Simulation summary

## V_O near the interface of SiO2 and Si3N4, with SiO2 on top, distance to interface 2 = 4.1 Å, in a-SiO2, Si coordination number 2
HSE results
remark: one site in one model; a metastable level; this method missed its lab check
transition level above valence band of amorphous Si3N4 (+1/0): 1.98 eV
transition level below conduction band of amorphous Si3N4 (+1/0): 2.47 eV
transition level above valence band of amorphous SiO2 (+1/0): 4.33 eV
transition level below conduction band of amorphous SiO2 (+1/0): 3.14 eV